Computed values

We ran r2SCAN on the yttrium palladium aluminum germanide Y2Pd3AlGe4 (P-4m2) and found that its heat of formation is -0.78 eV per atom. When ZrPd5Sb (P4/mmm) is calculated with r2SCAN, the heat of formation is -0.65 eV per atom. When the calcium arsenide Ca5As3 (P6_3/mcm) is calculated with r2SCAN+rVV10, the heat of formation is -1.32 eV per atom. We ran r2SCAN on Ti3Pd2Al3 intermetallic (Immm) and found that its heat of formation is -0.60 eV per atom. When Ti6Ga5Al intermetallic (C2/m) is calculated with r2SCAN, the heat of formation is -0.52 eV per atom. We ran r2SCAN on Na3CmF8 (I4/mmm) and found that its heat of formation is -2.99 eV per atom. When Tl3CuF6 (I4/mmm) is calculated with r2SCAN+U, the heat of formation is -1.89 eV per atom. We ran r2SCAN on Mg7Zr (I4/mmm) and found that its heat of formation is 0.01 eV per atom. We ran r2SCAN on Mg5Rh2Pd intermetallic (Pbam) and found that its heat of formation is -0.46 eV per atom. When YCrMnSi2 (I-4m2) is calculated with r2SCAN, the heat of formation is -0.61 eV per atom. We ran r2SCAN on the calcium manganese nitride Ca3MnN4 (Pmn2_1) and found that its heat of formation is -0.85 eV per atom. We ran r2SCAN on Ca3ZnGa2 intermetallic (Cmmm) and found that its heat of formation is -0.40 eV per atom. We ran r2SCAN on the yttrium palladium arsenide Y2Pd8As (P4/mmm) and found that its heat of formation is -0.80 eV per atom. When the barium nickel iridium oxide Ba2NiIr3O12 (C2/m) is calculated with r2SCAN+U, the heat of formation is -1.42 eV per atom. We ran r2SCAN on Mg2NiGa3 intermetallic (Cmcm) and found that its heat of formation is -0.25 eV per atom. We ran r2SCAN+U+rVV10 on Cs3Fe2Br8 (C2/m) and found that its heat of formation is -1.37 eV per atom. When Nb2IrPd intermetallic (P4/mmm) is calculated with r2SCAN, the heat of formation is -0.47 eV per atom. We ran r2SCAN+rVV10 on the zirconium titanium selenide ZrTi2Se6 (C2/m) and found that its heat of formation is -1.37 eV per atom. We ran r2SCAN on LaMg4Co intermetallic (Pmma) and found that its heat of formation is -0.01 eV per atom. We ran r2SCAN on ZrCoIrZn intermetallic (F-43m) and found that its heat of formation is -0.49 eV per atom. We ran r2SCAN on InTiS2 (C2/m) and found that its heat of formation is -1.16 eV per atom. When the potassium sodium neptunium sulfide K3NaNp2S6 (C2/m) is calculated with r2SCAN+rVV10, the heat of formation is -1.77 eV per atom. We ran r2SCAN on the molybdenum chromium arsenide MoCrAs4 (Cm) and found that its heat of formation is -0.20 eV per atom. We ran r2SCAN+rVV10 on the potassium cerium terbium sulfide K3CeTb2S6 (C2/m) and found that its heat of formation is -2.18 eV per atom. We ran r2SCAN on Ni2RuRh intermetallic (Cm) and found that its heat of formation is 0.09 eV per atom. When AgCuFe2O4 (P-6m2) is calculated with r2SCAN+U, the heat of formation is -1.22 eV per atom. When the potassium gallium iodide K5GaI6 (C2/m) is calculated with r2SCAN+rVV10, the heat of formation is -1.45 eV per atom. When vanadium(II) oxide (Pmmn) is calculated with r2SCAN+U, the heat of formation is -2.12 eV per atom. As measured, VO (face-centred cubic, Fm-3m) has a formation enthalpy of -431.8 kJ/mol (298 K). We ran r2SCAN on Sr2MgPt3Al4 intermetallic (P-4m2) and found that its heat of formation is -0.83 eV per atom. When C13H13ClN2O (P-1) is calculated with r2SCAN+rVV10, the heat of formation is -0.17 eV per atom. We ran r2SCAN+rVV10 on C15H13FO2 (P-1) and found that its heat of formation is -0.20 eV per atom. We ran r2SCAN on BaMg2P2 (I4/mmm) and found that its heat of formation is -1.10 eV per atom.